DFT results

WC gives LiRhTe₂ (R3̄m) (remark: doubtful: it includes the strain energy of another functional's geometry) a heat of formation of -0.54 eV atom⁻¹.
rev-vdW-DF2 gives AlBN₂ (Cm) (P = 3 GPa) a mean atomic volume of 9.0 Å³/atom.
DFT (PBEsol) gives RbZnSbCl6 (P312) an electron effective mass m* of 1.15 m_0.
PET-OMat-S (machine-learned potential) gives MoTi₂SiC₄ (P3m1) a mean atomic volume of 12.5 Å³/atom.